Relaxed structures from a DFT study of these cases:
- C on Si's site with added H near the interface of SiO2 on the polar faces of 4H-SiC
- C on Si's site near the interface of SiO2 on the polar faces of 4H-SiC

They can include metastable forms and reference structures, such as a clean host or a free molecule. Learned potentials proposed many of the starting structures, and made any amorphous part.

A periodic cell (C92H9O63Si119, charge -1), relaxed in r2SCAN:
283
Lattice="11.0972 0 0 -0.4268 11.089 0 -0.8096 0.6209 25.9901" pbc="T T T"
C 4.059 4.662 0.517
C 4.933 1.672 0.644
C 3.186 7.658 0.629
C 7.957 1.095 0.74
C 6.153 6.899 0.707
C 8.277 9.058 0.703
C 5.314 9.885 0.736
C 10.847 0.137 0.768
C 1.875 2.408 0.759
C 10.013 3.092 0.801
C 7.004 3.949 0.846
C 0.996 5.332 0.78
C 9.192 6.098 0.833
C 0.19 8.311 0.806
C 2.318 10.588 0.759
Si 3.615 2.916 1.241
Si 2.801 5.887 1.241
Si 4.895 8.163 1.297
Si 1.905 8.839 1.346
Si 7.039 10.37 1.262
Si 1.457 0.686 1.384
Si 6.584 2.217 1.379
Si 0.612 3.607 1.42
Si 8.725 4.354 1.416
Si 5.692 5.188 1.373
Si 7.852 7.346 1.357
Si 9.987 9.52 1.379
Si 4.037 11.084 1.357
Si 9.632 1.401 1.503
Si -0.21 6.609 1.457
C 3.601 2.873 3.144
C 4.933 8.265 3.144
C 2.884 5.836 3.212
C 7.882 7.338 3.236
C 1.918 8.82 3.232
C 7.057 10.359 3.18
C 4.033 11.077 3.233
C 1.46 0.675 3.263
C 9.603 1.415 3.336
C 6.575 2.177 3.256
C 0.631 3.625 3.288
C 8.702 4.39 3.284
C 5.588 5.163 3.276
C -0.174 6.578 3.304
C 10.005 9.53 3.26
H 4.692 7.258 3.49
Si 3.176 1.192 3.845
Si 6.624 8.624 3.808
Si 3.612 9.358 3.838
Si 6.172 0.456 3.852
Si 0.213 1.917 3.921
Si 8.277 2.652 3.891
Si 5.235 3.434 3.872
Si 2.427 4.15 3.865
Si 10.447 4.85 3.898
Si 7.362 5.627 3.867
Si 1.577 7.067 3.865
Si 9.6 7.805 3.887
Si 0.624 10.03 3.876
Si 8.736 10.776 3.89
C 4.259 5.586 4.075
C 4.411 6.19 5.557
C 6.591 8.552 5.708
C 3.601 9.29 5.733
C 6.167 0.398 5.751
C 3.176 1.154 5.758
C 0.188 1.881 5.801
C 8.289 2.624 5.777
C 5.306 3.336 5.764
C 2.313 4.084 5.764
C 10.434 4.842 5.78
C 7.422 5.587 5.756
C 1.5 7.059 5.76
C 9.583 7.797 5.771
C 0.617 10.017 5.774
C 8.717 10.745 5.775
Si 4.867 7.997 6.248
Si 5.706 5.066 6.347
Si 1.475 0.656 6.398
Si 9.569 1.385 6.383
Si 6.579 2.115 6.376
Si 3.602 2.872 6.394
Si 0.623 3.609 6.387
Si 8.715 4.355 6.368
Si 2.754 5.795 6.372
Si -0.215 6.569 6.367
Si 7.856 7.316 6.351
Si 1.909 8.784 6.378
Si 10.005 9.522 6.391
Si 7.005 10.258 6.381
Si 4.033 11.005 6.375
C 5.713 5.092 8.24
C -0.219 6.569 8.25
C 7.855 7.319 8.234
C 4.872 8.018 8.203
C 1.471 0.654 8.295
C 9.567 1.375 8.262
C 6.575 2.106 8.266
C 3.604 2.862 8.298
C 0.629 3.61 8.271
C 8.72 4.344 8.253
C 2.753 5.82 8.279
C 1.902 8.783 8.276
C 10.005 9.522 8.282
C 7.006 10.259 8.279
C 4.027 10.999 8.28
Si 6.982 3.841 8.833
Si 9.154 6.101 8.824
Si 7.864 0.897 8.912
Si 4.876 1.629 8.936
Si 1.899 2.385 8.927
Si 10.026 3.091 8.854
Si 4.024 4.588 8.915
Si 1.044 5.33 8.907
Si 6.152 6.811 8.866
Si 3.184 7.544 8.895
Si 0.193 8.287 8.896
Si 8.289 9.029 8.896
Si 5.297 9.748 8.885
Si 2.325 10.506 8.91
Si -0.672 11.252 8.906
C 10.039 3.08 10.72
C 6.975 3.833 10.691
C 9.153 6.105 10.678
C 7.869 0.904 10.829
C 1.898 2.393 10.838
C 4.029 4.592 10.829
C 1.043 5.328 10.824
C 6.156 6.815 10.777
C 3.186 7.552 10.814
C 0.187 8.282 10.793
C 8.289 9.03 10.798
C 5.3 9.76 10.809
C 2.319 10.509 10.804
C -0.676 11.259 10.804
C 4.872 1.631 10.871
Si 8.722 4.341 11.106
Si 1.464 0.659 11.412
Si 6.597 2.147 11.45
Si 5.762 5.079 11.387
Si -0.266 6.548 11.398
Si 7.871 7.285 11.386
Si 1.891 8.783 11.416
Si 10.006 9.528 11.398
Si 7.009 10.26 11.434
Si 9.577 1.41 11.454
Si 3.593 2.884 11.5
Si 0.594 3.607 11.459
Si 2.756 5.829 11.453
Si 4.893 8.042 11.455
Si 4.016 10.978 11.472
C 8.729 4.326 12.833
C 1.469 0.661 13.273
C 5.806 5.067 13.274
C -0.294 6.521 13.307
C 7.89 7.258 13.29
C 1.871 8.781 13.297
C 10.008 9.544 13.273
C 7.01 10.264 13.33
C 9.576 1.438 13.438
C 6.612 2.163 13.389
C 0.556 3.612 13.42
C 2.774 5.845 13.365
C 4.91 8.04 13.407
C 4.014 10.964 13.402
C 3.575 2.906 13.469
Si 7.626 5.425 13.805
Si 8.347 2.866 13.888
Si 10.186 4.78 13.86
Si 4.545 6.285 13.925
Si 1.412 7.059 13.902
Si 9.586 7.801 13.854
Si 0.61 10.03 13.892
Si 8.719 10.764 13.932
Si 6.162 0.414 13.966
Si 3.157 1.131 13.964
Si 0.218 1.86 13.998
Si 5.34 3.399 13.966
Si 2.24 4.181 14.049
Si 6.652 8.513 13.967
Si 3.55 9.202 14.033
C 8.709 4.395 15.158
H 1.254 7.134 15.35
O 9.525 7.935 15.489
O 0.665 10.198 15.543
O 6.055 0.424 15.587
O 2.956 1.01 15.599
O 5.505 3.613 15.602
O 4.783 6.154 15.559
O 6.976 8.555 15.605
O 8.722 10.511 15.568
O 0.426 1.647 15.663
O 1.991 4.469 15.671
O 3.323 8.934 15.656
Si 8.475 9 16.136
Si 1.529 0.532 16.226
H 8.689 4.436 16.244
Si 5.182 4.904 16.524
Si 6.215 0.747 17.146
H 10.393 1.743 17.083
Si 2.397 5.125 17.105
O 2.442 6.742 17.105
Si 3.078 8.239 17.116
O 7.441 1.785 17.319
O 3.879 4.561 17.419
O 4.876 1.459 17.739
O 6.274 5.277 17.653
O 8.746 8.96 17.705
O 4.541 8.175 17.789
O 1.227 11.499 17.829
O 10.01 1.53 17.947
O 6.071 10.408 17.876
O 2.091 9.099 18.073
O 1.5 4.579 18.337
Si 8.603 2.157 18.382
O 8.725 3.78 18.512
Si 5.572 9.065 18.643
O 8.95 6.486 18.702
Si 8.388 7.992 18.944
Si 1.479 10.323 18.945
Si 4.553 2.214 19.143
O 6.775 8.066 19.052
Si 5.884 5.036 19.25
O 2.992 2.603 19.289
O 5.491 3.48 19.411
Si 8.705 5.079 19.485
O 0.06 10.019 19.645
Si 1.884 3.708 19.666
H 4.833 5.931 19.722
O 8.161 1.465 19.777
O 4.842 9.545 19.988
O 7.228 5.23 20.132
O 0.529 3.002 20.206
O 2.503 10.67 20.173
O 4.973 1.156 20.28
O 9.045 8.596 20.277
O 9.803 4.874 20.643
Si 4.058 10.764 20.679
Si 10.09 9.7 20.82
O 2.439 4.661 20.883
Si 8.667 1.179 21.282
Si -0.512 3.614 21.306
O 9.25 10.996 21.303
O 9.525 2.485 21.731
O 1.06 6.713 21.749
O -0.224 9.038 22.07
O 7.343 0.952 22.2
Si 1.663 5.266 22.186
O 4.524 10.681 22.226
O 0.418 4.234 22.499
Si 0.215 7.656 22.765
Si 5.622 11.546 23.073
O 9.995 6.814 23.223
O 2.541 5.532 23.513
O 5.214 1.593 23.824
O 1.17 7.944 24.037
O 8.877 4.497 24.111
O 4.115 3.732 24.226
O 9.754 2.061 24.33
O 5.082 6.019 24.315
O 3.949 8.216 24.266
O 6.687 8.267 24.289
O 2.384 10.145 24.333
O 8.717 10.401 24.334
O 6.179 10.676 24.296
O 0.001 11.278 24.333
O 2.628 1.611 24.367
Si 9.633 5.908 24.509
Si 3.684 5.205 24.631
Si 4.08 2.237 24.76
Si 5.326 7.537 24.837
Si 2.457 8.591 24.777
Si 7.326 9.692 24.845
Si 1.502 11.35 24.911
Si 9.634 11.656 24.9
Si 8.803 3.165 25.066
O 7.43 2.212 25.329
O -0.045 5.718 25.321
O 8.576 6.79 25.373
H 4.48 10.561 25.637
H 0.966 3.045 25.656
H 6.194 4.59 25.74
H -0.643 8.875 25.702

A periodic cell (C92H9O63Si119, charge -1), relaxed in r2SCAN:
283
Lattice="11.0972 0 0 -0.4268 11.089 0 -0.8096 0.6209 25.9901" pbc="T T T"
C 4.046 4.634 0.5
C 3.158 7.617 0.622
C 4.923 1.622 0.654
C 6.156 6.862 0.704
C 8.27 9.041 0.692
C 10.838 0.116 0.766
C 7.939 1.04 0.755
C 1.87 2.382 0.761
C 9.993 3.059 0.799
C 6.995 3.91 0.837
C 0.977 5.302 0.76
C 9.183 6.065 0.798
C 0.172 8.29 0.802
C 5.288 9.778 0.832
C 2.307 10.557 0.761
Si 3.613 2.892 1.235
Si 2.775 5.857 1.208
Si 5.691 5.158 1.344
Si 7.873 7.327 1.331
Si 1.885 8.813 1.344
Si 7.017 10.304 1.313
Si 1.448 0.661 1.382
Si 6.58 2.181 1.37
Si 0.591 3.581 1.395
Si 8.71 4.336 1.427
Si -0.23 6.584 1.44
Si 4.856 8.035 1.379
Si 9.972 9.502 1.383
Si 4.027 11.024 1.373
Si 9.613 1.368 1.507
C 3.605 2.877 3.162
C 5.534 5.233 3.242
C 2.907 5.882 3.205
C 7.985 7.341 3.161
C 1.89 8.806 3.231
C 7.001 10.269 3.213
C 4.033 10.995 3.249
C 1.462 0.67 3.261
C 9.584 1.391 3.34
C 6.566 2.174 3.251
C 0.62 3.629 3.269
C 8.681 4.392 3.287
C -0.176 6.562 3.29
C 4.779 7.858 3.26
C 10.005 9.535 3.262
Si 5.27 3.428 3.844
Si 2.364 4.135 3.829
C 4.398 6.319 3.783
Si 6.17 0.411 3.861
Si 3.183 1.156 3.855
Si 0.202 1.902 3.918
Si 8.28 2.663 3.89
Si 10.413 4.853 3.891
Si 7.303 5.752 3.91
Si 1.54 7.069 3.858
Si 9.617 7.809 3.872
Si 6.558 8.349 3.898
Si 3.602 9.242 3.864
Si 0.613 10.031 3.878
Si 8.694 10.734 3.898
H 6.279 6.869 4.49
C 4.443 6.334 5.536
C 5.307 3.379 5.744
C 2.343 4.114 5.735
C 6.168 0.419 5.759
C 3.184 1.169 5.76
C 0.2 1.897 5.796
C 8.296 2.63 5.777
C 10.449 4.849 5.776
C 7.473 5.584 5.793
C 1.493 7.077 5.75
C 9.594 7.808 5.767
C 6.609 8.587 5.785
C 3.604 9.299 5.758
C 0.623 10.03 5.776
C 8.727 10.756 5.785
Si 5.727 5.125 6.307
Si 2.779 5.845 6.325
Si 4.89 8.049 6.317
Si 1.481 0.668 6.399
Si 9.577 1.394 6.381
Si 6.583 2.14 6.369
Si 3.614 2.89 6.383
Si 0.641 3.628 6.375
Si 8.737 4.355 6.381
Si -0.214 6.579 6.366
Si 7.874 7.328 6.382
Si 1.909 8.797 6.387
Si 10.01 9.531 6.394
Si 7.019 10.287 6.402
Si 4.038 11.02 6.381
C 5.718 5.122 8.218
C -0.208 6.584 8.249
C 4.884 8.051 8.241
C 1.48 0.671 8.295
C 9.58 1.394 8.263
C 6.581 2.131 8.261
C 3.615 2.884 8.287
C 0.648 3.628 8.26
C 8.74 4.355 8.266
C 2.774 5.845 8.25
C 7.874 7.336 8.259
C 1.908 8.799 8.282
C 10.014 9.537 8.287
C 7.018 10.289 8.301
C 4.035 11.019 8.285
Si 6.99 3.867 8.824
Si 9.169 6.114 8.834
Si 7.875 0.924 8.918
Si 4.886 1.651 8.934
Si 1.912 2.402 8.922
Si 10.043 3.107 8.856
Si 4.037 4.612 8.902
Si 1.063 5.35 8.894
Si 6.165 6.832 8.876
Si 3.193 7.564 8.902
Si 0.2 8.303 8.901
Si 8.3 9.051 8.909
Si 5.31 9.778 8.906
Si 2.333 10.523 8.913
Si -0.663 11.268 8.908
C 10.055 3.096 10.721
C 6.983 3.855 10.685
C 9.167 6.121 10.686
C 7.88 0.928 10.834
C 1.91 2.41 10.834
C 4.039 4.612 10.821
C 1.058 5.346 10.816
C 6.167 6.832 10.784
C 3.194 7.568 10.818
C 0.195 8.298 10.797
C 8.299 9.049 10.808
C 5.31 9.782 10.822
C 2.328 10.525 10.807
C -0.666 11.276 10.806
C 4.882 1.651 10.87
Si 8.732 4.356 11.105
Si 1.474 0.677 11.413
Si 5.771 5.096 11.388
Si -0.253 6.562 11.399
Si 7.883 7.301 11.391
Si 1.899 8.8 11.419
Si 10.015 9.545 11.403
Si 7.02 10.282 11.441
Si 9.589 1.428 11.458
Si 6.606 2.169 11.45
Si 3.603 2.903 11.496
Si 0.608 3.624 11.456
Si 2.767 5.845 11.452
Si 4.902 8.06 11.46
Si 4.024 10.998 11.476
C 8.736 4.338 12.832
C 1.477 0.678 13.275
C 5.814 5.082 13.276
C -0.283 6.534 13.307
C 7.9 7.272 13.293
C 1.879 8.797 13.299
C 10.018 9.559 13.277
C 7.02 10.281 13.336
C 9.585 1.454 13.443
C 6.619 2.179 13.391
C 0.566 3.628 13.417
C 2.784 5.86 13.364
C 4.919 8.055 13.412
C 4.02 10.981 13.405
C 3.583 2.922 13.467
Si 7.635 5.439 13.806
Si 8.355 2.88 13.891
Si 10.195 4.794 13.858
Si 4.553 6.3 13.928
Si 1.422 7.073 13.902
Si 9.596 7.815 13.856
Si 0.619 10.046 13.894
Si 8.729 10.779 13.939
Si 6.169 0.429 13.968
Si 3.165 1.148 13.967
Si 0.226 1.876 14
Si 5.347 3.414 13.967
Si 2.248 4.196 14.045
Si 6.661 8.528 13.969
Si 3.557 9.217 14.036
C 8.719 4.409 15.158
H 1.264 7.148 15.35
O 9.536 7.947 15.491
O 0.673 10.213 15.544
O 6.058 0.432 15.587
O 2.96 1.029 15.602
O 5.507 3.624 15.604
O 4.786 6.164 15.563
O 6.985 8.565 15.608
O 8.732 10.521 15.575
O 0.43 1.663 15.666
O 1.996 4.48 15.667
O 3.327 8.944 15.658
Si 8.483 9.009 16.139
Si 1.534 0.548 16.228
H 8.7 4.451 16.244
Si 5.182 4.914 16.527
Si 6.216 0.747 17.147
H 10.395 1.743 17.098
Si 2.396 5.131 17.104
O 2.438 6.748 17.108
Si 3.076 8.244 17.115
O 7.441 1.784 17.322
O 3.878 4.57 17.421
O 4.877 1.457 17.742
O 6.273 5.281 17.659
O 8.75 8.959 17.708
O 4.539 8.174 17.789
O 1.224 11.505 17.831
O 6.072 10.406 17.873
O 10.007 1.522 17.957
O 2.089 9.104 18.071
O 1.494 4.576 18.328
Si 8.6 2.15 18.39
O 8.722 3.772 18.518
Si 5.571 9.065 18.64
O 8.945 6.479 18.702
Si 8.385 7.986 18.943
Si 1.473 10.325 18.943
O 6.773 8.064 19.049
Si 4.549 2.212 19.143
O 2.985 2.595 19.275
Si 5.879 5.036 19.255
O 5.482 3.481 19.413
Si 8.7 5.074 19.487
O 0.055 10.015 19.645
Si 1.877 3.699 19.653
H 4.83 5.933 19.729
O 8.152 1.452 19.781
O 4.839 9.548 19.982
O 7.224 5.226 20.137
O 0.521 2.995 20.194
O 2.497 10.669 20.173
O 4.965 1.157 20.284
O 9.041 8.586 20.277
O 9.799 4.866 20.645
Si 4.051 10.762 20.676
Si 10.087 9.69 20.819
O 2.437 4.647 20.871
Si 8.66 1.165 21.286
Si -0.517 3.601 21.3
O 9.246 10.985 21.306
O 9.521 2.473 21.727
O 1.061 6.699 21.735
O -0.231 9.019 22.067
O 7.338 0.93 22.208
Si 1.66 5.251 22.172
O 4.511 10.669 22.223
O 0.418 4.218 22.49
Si 0.207 7.632 22.752
Si 5.609 11.527 23.076
O 9.993 6.774 23.2
O 2.543 5.514 23.495
O 5.203 1.581 23.818
O 1.158 7.918 24.029
O 8.864 4.454 24.101
O 4.098 3.701 24.235
O 9.746 2.034 24.325
O 5.076 5.993 24.311
O 3.937 8.187 24.268
O 6.675 8.252 24.289
O 2.378 10.117 24.339
O 8.694 10.39 24.32
O 6.14 10.654 24.307
O -0.011 11.245 24.336
O 2.614 1.582 24.369
Si 9.625 5.867 24.484
Si 3.675 5.181 24.619
Si 4.067 2.204 24.763
Si 5.318 7.514 24.835
Si 2.444 8.561 24.774
Si 7.305 9.684 24.844
Si 1.489 11.32 24.914
Si 9.621 11.63 24.897
Si 8.786 3.127 25.066
O 7.423 2.156 25.336
O -0.053 5.677 25.301
O 8.573 6.752 25.342
H 0.975 3.016 25.656
H 6.193 4.556 25.732
H -0.662 8.864 25.697
H 4.445 10.363 25.729

A periodic cell (C92H9O63Si119, net moment 1 μB), relaxed in r2SCAN:
283
Lattice="11.0972 0 0 -0.4268 11.089 0 -0.8096 0.6209 25.9901" pbc="T T T"
C 4.055 4.653 0.513
C 4.928 1.671 0.646
C 3.184 7.649 0.638
C 7.958 1.092 0.73
C 6.15 6.891 0.717
C 8.275 9.053 0.701
C 5.314 9.888 0.722
C 10.845 0.132 0.765
C 1.875 2.401 0.762
C 10.006 3.088 0.795
C 0.996 5.33 0.784
C 9.193 6.095 0.83
C 0.189 8.307 0.805
C 2.317 10.582 0.759
C 6.997 3.95 0.852
Si 3.614 2.915 1.239
Si 2.807 5.877 1.234
Si 4.897 8.17 1.284
Si 1.902 8.835 1.344
Si 7.04 10.368 1.25
Si 1.454 0.677 1.381
Si 6.585 2.211 1.36
Si 0.602 3.601 1.397
Si 8.723 4.353 1.41
Si 5.677 5.184 1.367
Si 7.853 7.343 1.353
Si 9.984 9.516 1.375
Si 4.034 11.081 1.351
Si 9.631 1.395 1.494
Si -0.212 6.608 1.454
C 4.943 8.307 3.127
C 6.587 2.171 3.242
C 3.598 2.89 3.166
C 7.878 7.332 3.234
C 1.922 8.81 3.231
C 7.062 10.365 3.173
C 4.031 11.085 3.229
C 1.46 0.67 3.261
C 9.603 1.414 3.329
C 0.607 3.62 3.272
C 8.695 4.39 3.28
C 5.552 5.162 3.304
C 2.916 5.815 3.258
C -0.169 6.574 3.303
C 10.003 9.526 3.257
H 4.703 7.295 3.475
Si 6.631 8.635 3.808
Si 3.61 9.369 3.84
Si 6.173 0.448 3.854
Si 3.172 1.186 3.854
Si 0.206 1.902 3.924
Si 8.288 2.65 3.895
Si 5.276 3.367 3.864
Si 2.337 4.102 3.852
Si 10.434 4.857 3.902
Si 7.368 5.629 3.882
Si 1.572 7.07 3.885
Si 9.6 7.804 3.889
Si 0.621 10.023 3.878
Si 8.739 10.775 3.891
C 4.314 5.809 4.019
C 4.416 6.208 5.548
C 6.166 0.4 5.747
C 6.591 8.553 5.706
C 3.601 9.29 5.731
C 3.175 1.152 5.759
C 0.188 1.881 5.798
C 8.288 2.623 5.774
C 5.302 3.337 5.755
C 2.318 4.083 5.751
C 10.435 4.841 5.778
C 7.427 5.588 5.761
C 1.495 7.062 5.766
C 9.582 7.796 5.77
C 0.617 10.016 5.773
C 8.718 10.745 5.773
Si 5.716 5.067 6.346
Si 4.871 8.014 6.263
Si 1.473 0.654 6.404
Si 9.568 1.383 6.388
Si 6.58 2.113 6.382
Si 3.6 2.865 6.399
Si 0.621 3.607 6.392
Si 8.718 4.353 6.377
Si 2.746 5.801 6.369
Si -0.22 6.569 6.376
Si 7.858 7.319 6.359
Si 1.907 8.788 6.388
Si 10.005 9.522 6.396
Si 7.008 10.26 6.386
Si 4.034 11.006 6.382
C 5.71 5.093 8.23
C 7.855 7.32 8.234
C 4.873 8.018 8.199
C 1.471 0.655 8.294
C 9.567 1.376 8.261
C 6.574 2.107 8.263
C 3.604 2.863 8.294
C 0.631 3.611 8.267
C 8.721 4.345 8.252
C 2.757 5.82 8.268
C -0.219 6.569 8.25
C 1.903 8.784 8.276
C 10.005 9.522 8.281
C 7.007 10.26 8.278
C 4.028 11 8.278
Si 6.983 3.842 8.835
Si 9.154 6.102 8.829
Si 7.865 0.899 8.917
Si 4.876 1.63 8.941
Si 1.899 2.384 8.931
Si 10.027 3.091 8.858
Si 4.025 4.588 8.918
Si 1.045 5.331 8.91
Si 6.154 6.812 8.87
Si 3.183 7.545 8.898
Si 0.192 8.289 8.902
Si 8.29 9.031 8.902
Si 5.298 9.751 8.891
Si 2.325 10.507 8.915
Si -0.672 11.252 8.911
C 10.041 3.081 10.718
C 6.975 3.835 10.687
C 9.154 6.106 10.678
C 7.869 0.906 10.827
C 1.898 2.394 10.836
C 4.03 4.593 10.825
C 1.045 5.329 10.821
C 6.156 6.815 10.774
C 3.187 7.552 10.811
C 0.187 8.283 10.793
C 8.289 9.031 10.797
C 5.3 9.76 10.807
C 2.32 10.51 10.804
C -0.676 11.26 10.803
C 4.873 1.633 10.869
Si 8.722 4.342 11.109
Si 1.464 0.66 11.415
Si 5.762 5.079 11.391
Si -0.265 6.548 11.402
Si 7.872 7.285 11.39
Si 1.891 8.784 11.42
Si 10.006 9.529 11.402
Si 7.01 10.261 11.438
Si 9.578 1.411 11.459
Si 6.597 2.149 11.454
Si 3.593 2.885 11.504
Si 0.595 3.608 11.463
Si 2.757 5.83 11.456
Si 4.893 8.043 11.459
Si 4.016 10.978 11.476
C 8.729 4.326 12.833
C 1.469 0.663 13.272
C 5.807 5.068 13.273
C -0.294 6.521 13.306
C 7.891 7.258 13.289
C 1.871 8.782 13.297
C 10.008 9.545 13.273
C 7.011 10.265 13.329
C 9.576 1.439 13.438
C 6.612 2.163 13.387
C 0.557 3.613 13.417
C 2.775 5.846 13.363
C 4.911 8.041 13.405
C 4.014 10.964 13.401
C 3.576 2.907 13.467
Si 7.627 5.426 13.807
Si 8.347 2.866 13.891
Si 10.186 4.78 13.861
Si 4.546 6.286 13.927
Si 1.413 7.059 13.904
Si 9.586 7.802 13.857
Si 0.611 10.031 13.894
Si 8.72 10.764 13.935
Si 6.162 0.414 13.969
Si 3.158 1.132 13.965
Si 0.219 1.86 14
Si 5.34 3.4 13.968
Si 6.652 8.514 13.969
Si 3.55 9.202 14.036
Si 2.24 4.183 14.05
C 8.709 4.395 15.158
H 1.256 7.134 15.351
O 9.525 7.936 15.489
O 0.666 10.2 15.542
O 6.054 0.425 15.587
O 2.957 1.012 15.598
O 5.505 3.614 15.6
O 4.784 6.154 15.558
O 6.977 8.555 15.604
O 8.723 10.511 15.568
O 0.427 1.649 15.661
O 1.989 4.471 15.669
O 3.323 8.931 15.656
Si 8.475 9.001 16.14
Si 1.53 0.535 16.228
H 8.689 4.437 16.244
Si 5.182 4.904 16.526
Si 6.216 0.746 17.148
H 10.398 1.747 17.093
Si 2.396 5.124 17.106
O 2.441 6.741 17.104
Si 3.077 8.238 17.119
O 7.443 1.783 17.317
O 3.877 4.559 17.417
O 4.878 1.458 17.742
O 6.274 5.277 17.654
O 8.748 8.962 17.707
O 4.54 8.175 17.791
O 1.227 11.502 17.829
O 6.072 10.406 17.875
O 10.011 1.529 17.953
O 2.088 9.1 18.072
O 1.498 4.576 18.336
Si 8.603 2.158 18.381
O 8.726 3.781 18.509
Si 5.574 9.064 18.644
O 8.952 6.487 18.702
Si 8.389 7.991 18.945
Si 1.478 10.324 18.944
Si 4.555 2.214 19.144
O 6.776 8.065 19.053
O 2.993 2.599 19.29
Si 5.884 5.037 19.251
O 5.491 3.481 19.413
Si 8.705 5.08 19.481
O 0.059 10.023 19.646
Si 1.884 3.703 19.663
H 4.833 5.932 19.723
O 8.159 1.468 19.777
O 4.846 9.545 19.99
O 7.23 5.23 20.133
O 0.53 2.999 20.209
O 2.503 10.668 20.172
O 4.974 1.157 20.285
O 9.046 8.595 20.279
O 9.803 4.873 20.642
Si 4.057 10.764 20.674
Si 10.088 9.704 20.817
O 2.438 4.658 20.882
Si 8.667 1.181 21.279
Si -0.514 3.613 21.302
O 9.247 10.996 21.309
O 9.525 2.485 21.738
O 1.066 6.718 21.747
O -0.225 9.044 22.073
O 7.344 0.955 22.205
Si 1.659 5.265 22.176
O 4.518 10.679 22.227
O 0.414 4.239 22.5
Si 0.216 7.66 22.755
Si 5.622 11.539 23.064
O 9.999 6.815 23.223
O 2.537 5.531 23.511
O 5.217 1.578 23.84
O 1.164 7.939 24.041
O 8.879 4.498 24.113
O 4.114 3.723 24.225
O 9.754 2.056 24.332
O 5.084 6.007 24.324
O 3.948 8.205 24.28
O 6.689 8.252 24.3
O 2.389 10.136 24.343
O 8.719 10.391 24.337
O 6.178 10.665 24.29
O 0.001 11.268 24.334
O 2.623 1.606 24.371
Si 9.641 5.908 24.503
Si 3.68 5.198 24.616
Si 4.077 2.228 24.754
Si 5.326 7.526 24.838
Si 2.451 8.58 24.774
Si 7.325 9.685 24.838
Si 1.5 11.341 24.907
Si 9.633 11.649 24.892
Si 8.8 3.162 25.054
O 7.424 2.215 25.324
O -0.037 5.712 25.325
O 8.59 6.792 25.375
H 4.481 10.572 25.624
H 0.98 3.034 25.658
H 6.181 4.604 25.746
H -0.643 8.871 25.7
